We ran r²SCAN on C2 Mo1 Nb1 (P-6, no. 174) and found that its energy difference ΔE with respect to the P-62m ordered configuration is 0.595 meV per atom.
We ran PBEsol+DMFT on Mo1 S4 Se4 Sn3 (P3m1, no. 156) and found that its highest long-lived on-site d-electron moment in the paramagnetic (PM) phase is 1.317 μ_B, its largest instantaneous d-electron local moment is 2.199 μ_B and its quasiparticle mass enhancement is 1.949.
We ran DFT-LDA on C28H12F4N4O2S2 (P-1, no. 2) and found that its calculated Eg (direct) is 0.256 eV.
When Al4 As4 B1 Sb1 (R3m, no. 160) is calculated with HSE, the calculated band gap Eg is 0.00 eV.
We ran GW (G₀W₀@r2SCAN) on Mo1 O8 V2 (Cmm2, no. 35) and found that its calculated band gap Eg is 2.02 eV.
We ran HISS on Hf1 Nb1 Sn1 Ti1 (P4mm, no. 99) (biaxially strained by -1.6% in the (001) plane) and found that its calculated band gap Eg is 0.00 eV.
When ilmenite-type magnesium metagermanate (R-3, no. 148) (-1% [1-100] uniaxial strain) is calculated with HSE, the average electron effective mass is 0.35 m₀.
When Ca3 La1 N1 P2 (Immm, no. 71) is calculated with MACE-MPA-0+D3(BJ) (machine-learned potential) (remark: without LO-TO splitting), the ω_max(Γ) is 438 cm⁻¹.
We ran MS-B86bl on Sc4 Se1 Te3 (Fm-3m, no. 225) and found that its near-Fermi-level density of states (DOS, window half-width ≈ 0.4 eV) is 0.715 states/eV per atom.
When Cl6 Pd1 Sr1 (R-3m, no. 166) is calculated with r2SCAN+D3(BJ) (remark: doubtful), the a-axis lattice constant is 9.519 Å.
When MgMn2Cl6 (C2/m) is calculated with DFT-LDA (remark: not the ground state), the maximum spin magnetic moment on a single atom is 4.482 μ_B.
When Mn2FePb3 (Cmmm) is calculated with HSE, the near-Fermi-level density of states (DOS, window half-width ≈ 0.2 eV) is 0.308 states/eV per atom, the near-EF spin polarization is -8.68 % and the maximum spin magnetic moment on a single atom is 4.265 μ_B.
We ran HSE on SrV10O15 (Cmce) (remark: doubtful) and found that its net magnetic moment μ is 0.23 μB per atom.
When Ag1 Pd8 (I4/mmm, no. 139) (biaxially strained by +1.2% in the (001) plane) is calculated with SevenNet-l3i5 (machine-learned potential), the strain energy is 1.556 meV per atom and the avg. in-plane stress (+ = tension) is 1.280 GPa.
We ran HSE12s on Al1 Ga4 In1 N6 (P3, no. 143) (-1.5% [0001] uniaxial strain) and found that its calculated Eg (direct) is 3.235 eV and its median energy of optical excitations is 9.209 eV.
We ran HSE06+BSE on CSe2 (P42/mnm) and found that its electron–hole binding energy of the lowest direct excitonic state is 2.221 eV and its spectral position of the lowest-energy bright exciton is 2.583 eV.
When NaInO2 (R-3m) is calculated with MS-B86bl, the heat of formation is -1.56 eV per atom.
When Cs1 Hg2 Te4 Tl1 (I222, no. 23) is calculated with r2SCAN+D3(BJ) (remark: doubtful: it includes the strain energy of another functional's geometry), the heat of formation is -0.42 eV per atom.
When C4H11NO2 (P21/c) is calculated with DD-r2SCANH, the calculated Eg (direct) is 9.184 eV.
We ran r2SCAN+D3(BJ) on HfSTe (Aem2) (+6.75% shear strain between [001] and [010]) and found that its calculated band gap Eg is 0.00 eV.
When Fe6 Ga1 In1 (P4/mmm, no. 123) (lattice fixed to that of Fe6GaAl) is calculated with PBEsol+DMFT, the highest long-lived on-site d-electron moment in the paramagnetic (PM) phase is 1.734 μ_B and the largest instantaneous d-electron local moment is 2.281 μ_B.
When Ag4 Sc1 Sr2 Y1 Zn4 (C2/m, no. 12) is calculated with GGA-PBEsol, the near-Fermi-level density of states (DOS, window half-width ≈ 0.4 eV) is 0.730 states/eV per atom, the Voigt–Reuss–Hill shear modulus is 17.47 GPa, the VRH-averaged elastic modulus E is 47.36 GPa, the νH is 0.355, the vL (polycrystal) is 3.515 km/s and the transverse acoustic velocity vT in polycrystalline form is 1.667 km/s.
When Ni1 O3 Sc1 (Pnma, no. 62) (ferromagnetic order) is calculated with TASK, the maximum spin magnetic moment on a single atom is 0.904 μ_B.
When Mn2STe (Pmc21) is calculated with HSE, the net magnetic moment μ is 2.50 μB per atom.